DFT results

PBEsol+DMFT gives VWNbS6 (Cm) a maximum long-time d-shell magnetic moment in the paramagnetic phase of 0.378 μB, a maximum equal-time d-shell moment of 1.803 μB and a quasiparticle mass enhancement of 1.252.

DFT-HSE06 gives Rh4NiAg5 (P3m1) (remark: doubtful: it includes the strain energy of another functional's geometry) a formation enthalpy of 0.1 eV atom⁻¹.

rVV10 predicts that Sn6H14O5 (C2) (at 3 GPa) has a V/N of 12 Å3/atom.

DFT-HSE06 predicts that Ag3BiSe4 (Amm2) has a DOS within ~0.4 eV of E_F of 0.402 states/eV per atom.